Computed values

According to B3LYP, PbPd(CO3)2 (space group P-1) has a net magnetic moment of 0.00 μB per atom.

At the r2SCAN level, BaZrB2O6 (space group Pmn21) shows a formation energy of -3.09 eV per atom.

According to r2SCAN, KSiBO4 (space group #33) has a net magnetic moment of 0.00 μB per atom.

At the r2SCAN level, Ba2Tl3Sn (space group #156) shows a resistivity at 300 K of a square wire 8 nm wide in r2SCAN of 171.9 μΩ cm.

According to r2SCAN+D4, NBrO3 (space group #8) has a density of 2.80 g/cm³ and an energy above competing phases of 70 meV/atom.

At the r2SCANh level, NaNbMoO6 (space group #4) shows a calculated band gap of 3.45 eV.

According to r2SCAN, Sn2OF2 (space group #12) (window: 120 400) has a strongest Raman line between 120 and 400 cm⁻¹ of 206 cm⁻¹, a scattering efficiency of the strongest Raman line between 120 and 400 cm⁻¹ of 343.9 10⁻⁹ per cm and steradian, a scattering efficiency of all the Raman lines between 120 and 400 cm⁻¹, longitudinal ones aside of 1067.4 10⁻⁹ per cm and steradian, a share of the strongest Raman line between 120 and 400 cm⁻¹ in the spectrum's area of 21 % and a highest vibration at Γ, without the longitudinal shift of 630 cm⁻¹.

At the r2SCAN+rVV10 level, UZrO5 (space group Cmcm) shows a volume of 14.0 Å³ per atom.

At the r2SCAN level, YbNiPF (space group #129) shows a net magnetic moment of 0.00 μB per atom.

At the r2SCAN level, HoZnSiH (space group #129) shows a volume of 14.4 Å³ per atom.

At the r2SCAN level, Ti2NbSn (space group #225) (remark: the magnetic order is undecided) shows a net magnetic moment of 0.00 μB per atom.

At the PBE level, HfZr2Al (space group #123) shows a formation energy of -0.28 eV per atom.

At the Boltzmann equation in PET-OMat, on a structure that the potential relaxed and DFT didn't level, Ce2SbON (space group P42/mmc) (temperature: 300) shows a mean lattice thermal conductivity at 300 K by the Boltzmann equation in a learned potential of 5.91 W/(m K), a lattice thermal conductivity in its best direction at 300 K by the Boltzmann equation in a learned potential of 8.00 W/(m K), a lattice thermal conductivity in its worst direction at 300 K by the Boltzmann equation in a learned potential of 1.72 W/(m K), a ratio of the best direction's lattice thermal conductivity to the worst's at 300 K by the Boltzmann equation in a learned potential of 4.65, a mean lattice thermal conductivity with one isotope of each element at 300 K by the Boltzmann equation in a learned potential of 5.94 W/(m K) and a mean width of the phonons, as a share of their frequency, at 300 K by the Boltzmann equation in a learned potential of 1.7 %.

At the r2SCAN level, NaCl-type lutetium monobismuthide shows a density of 10.69 g/cm³, an energy above competing phases of -310 meV/atom, a cohesive energy of 4.22 eV/atom and a states at Fermi level of 0.11 per eV per atom.

At the HSE06 level, vacancy-ordered double perovskite Cs2PdI6 shows a calculated least direct gap of 0.57 eV.

At the r2SCAN level, MgCuAl (space group #74) shows a share of sunlight that a flat surface absorbs of 28 %, a plasmonic quality −ε1/ε2 at 250 nm of 1.14, a reflectance at 250 nm of 62 % and a transmittance of daylight through a film 10 nm thick of 13 %.